Compound  Space group  System  Theory  Result  lab value
B1 germanium carbide  -  +3% equibiaxial strain in (001)  r²SCAN  density 6.602 g/cm³; mean distance to the nearest neighbour 2.123 Å; shortest distance from C to its first shell of neighbours 2.123 Å; longest distance from C to its first shell of neighbours 2.239 Å; strain normal to the (001) plane -2.371 %  -
InGaAs2  P4/mmm, no. 123  -  r²SCAN  density 6.332 g/cm³; mean distance to the nearest neighbour 2.791 Å; lattice constant a 3.592 Å; lattice constant c 6.798 Å; mean distance from the As site to its 9 nearest neighbours 3.015 Å  -
wurtzite InAs  P63mc  -  PBE  density 5.344 g/cm³; mean distance to the nearest neighbour 2.673 Å; lattice constant a 4.360 Å; lattice constant c 7.163 Å; mean distance from the As site to its 4 nearest neighbours 2.675 Å  a = 4.274 Å (wurtzite); InAs (phase not stated): density 5.67 g/cm³ (single crystal, 4 K)
trigonal iridium ditelluride  -  -  PBE  density 9.853 g/cm³; mean distance to the nearest neighbour 2.670 Å; lattice constant a 3.975 Å; lattice constant c 5.510 Å; mean distance from the Ir site to its 6 nearest neighbours 2.670 Å  density 10.3 g/cm³ (X-ray density), a = 3.93 Å (CdI2 type)
TaMo2ReS8  P-6m2, no. 187  -  PBE+D3(BJ)  density 6.407 g/cm³; mean distance to the nearest neighbour 2.413 Å; lattice constant a 3.205 Å; lattice constant c 23.77 Å; mean distance from the Ta site to its 6 nearest neighbours 2.445 Å  -
In2GaScN4  P3m1, no. 156  -  PBEsol  density 5.874 g/cm³; mean distance to the nearest neighbour 2.053 Å; lattice constant a 3.436 Å; lattice constant c 11.07 Å; mean distance from the Sc site to its 4 nearest neighbours 2.082 Å  -
SnSF2  P4/mmm, no. 123  -  r²SCAN  density 3.805 g/cm³; lattice constant c 4.749 Å  -
LiCr2InF8  I422, no. 97  -  PBE  density 4.291 g/cm³; mean distance to the nearest neighbour 2.032 Å; lattice constant a 5.298 Å; lattice constant c 10.42 Å; mean distance from the Cr site to its 4 nearest neighbours 1.982 Å  -
A15 Mo3Ga  Pm-3n  +2.4% biaxial strain in the (110) plane  PBEsol  density 9.717 g/cm³; mean distance to the nearest neighbour 2.539 Å; shortest distance from Ga to its first shell of neighbours 2.718 Å; longest distance from Ga to its first shell of neighbours 2.801 Å; strain normal to the (110) plane -1.821 %  -
Na2LiInP2  P-4m2, no. 115  -  PBE  density 3.032 g/cm³; mean distance to the nearest neighbour 2.734 Å; lattice constant a 4.214 Å; lattice constant c 7.082 Å; mean distance from the Li site to its 12 nearest neighbours 2.977 Å  -
NaHTeO4  P21/c, no. 14  -  r²SCAN  density 3.812 g/cm³; mean distance to the nearest neighbour 1.624 Å; lattice constant a 5.513 Å; lattice constant b 8.079 Å; lattice constant c 8.886 Å; β of the conventional cell 108.3 °  -
Sc2BiAlO6  R3, no. 146  -  PBEsol  density 6.093 g/cm³; mean distance to the nearest neighbour 2.004 Å; lattice constant a 5.345 Å; lattice constant c 13.94 Å; mean distance from the Al site to its 6 nearest neighbours 1.939 Å  -